Simulation summary

amorphous InGaZnO4 with 6.9 OH per nm², band of the O-H stretch of OH bonded to two Zn (one mode per cell) at the reacting site before the step O-H* + HfCl4 → O-HfCl3* + HCl, 1.2 nm² cell; DFT (PBEsol) (remark: not checked against measurements; one small patch, and a learned potential made the glass; rough, from few k-points); IR intensity per cell summed over both in-plane directions: 89 km/mol